First-principles data

AcOsH₅ in Cmcm, No. 63 / r2SCAN + SOC / valence-band spin-splitting energy: 0.00 meV / linear spin-splitting coefficient for holes: 0.00 eV Å / conduction-band spin splitting: 0.00 meV / CB spin-splitting coefficient α: 0.00 eV Å
AgNb₂PS₁₀ in C2/c, No. 15 / r2SCAN + SOC / valence-band spin-splitting energy: 0.00 meV / linear spin-splitting coefficient for holes: 0.00 eV Å / conduction-band spin splitting: 0.00 meV / CB spin-splitting coefficient α: 0.00 eV Å
Cs₂AgAlAs₂ in Ibam, No. 72 / r2SCAN + SOC / valence-band spin-splitting energy: 0.00 meV / linear spin-splitting coefficient for holes: 0.00 eV Å / conduction-band spin splitting: 0.00 meV / CB spin-splitting coefficient α: 0.00 eV Å
BaSi₆N₈ in Imm2, No. 44 / r2SCAN + SOC / valence-band spin-splitting energy: 0.00 meV / conduction-band spin splitting: 0.00 meV